First-principles data

crystal; system; functional; remark; result
α-cristobalite SiO2(101) terminated by 4.9 non-geminal single silanol groups per nm²; "reaction O-MoOCl3* + H2O + H2O → O-MoOCl2(OH)* + HCl + H2O (co-reactant's ligand exchange; following O-H* + MoOCl4 → O-MoOCl3* + HCl; the grafted Mo is bonded to one O of the surface), A = 1.63 nm² per surface cell"; HSE06-D3(BJ)//r2SCAN+rVV10; not checked against measurements; "co-adsorption energy of both molecules before reaction (negative if bound) -1.38 eV; reaction energy (from the separated reactants to the separated products) 0.32 eV; reaction energy (from the separated reactants to the separated products, at the best site found) -0.04 eV"
slab of Si(111) whose top-layer atoms are each capped with one H; etch step (*Si)GeH3 + HF(g) + H2O(g) → *SiH + GeH3F(g) + H2O(g) (HF breaking the last Ge-Si back bond, with H2O as the proton's relay), simulation cell of 1.15 nm²; rev-vdW-DF2//r2SCAN+rVV10; not checked against measurements; "co-adsorption energy of both molecules before reaction (negative if bound) -0.68 eV; reaction energy (from the separated reactants to the separated products) 0.02 eV; reaction energy (from the separated reactants to the adsorbed products, before desorption) -0.44 eV; desorption energy of both gaseous products 0.46 eV"